Simulation summary

Sb₂Se₂Te (space group R3m), two-dimensional (2D) nanosheet, 3 layers by DFT-LDA (remark: doubtful) => valence band maximum below the vacuum level 4.6 eV
ScGaN2 (space group R-3m), (10-10) surface, 5.4 Å film by DFT (r2SCAN) => valence band maximum below the vacuum level 3.6 eV